crystal, symmetry, case, functional, remark, result
orthorhombic ordered Ba0.5Sr0.5RuO3, "Imm2, #44", -, LDA, without LO-TO splitting, highest phonon wavenumber at q = 0 (without LO–TO splitting) 673 1/cm
Ta2Nb2TiC5, Cm, -1.2% biaxial strain in the (010) plane, r2SCAN, -, density of states within about 0.2 eV of the Fermi energy 0.291 states/eV per atom
monoclinic ordered CdS0.5Se0.5, "Pm, #6", uniaxially strained by -1.5% along [100], PBEsol, -, harmonic average of the effective mass of holes over crystal directions 0.239 mₑ; total energy per atom referenced to zero strain 0.958 meV atom⁻¹; uniaxial stress (tension positive) -0.669 GPa
orthorhombic Sn2CdAg5, "Pmm2, #25", -, r2SCAN, -, mean atomic volume 19 Å3/atom